We ran r2SCAN on the Ti 2p core level of Ti3Ge [I-4] (reference: titanium, in space group 194) and found that its ΔBE is -0.16 eV and its final-state contribution to the core-level shift is 0.04 eV.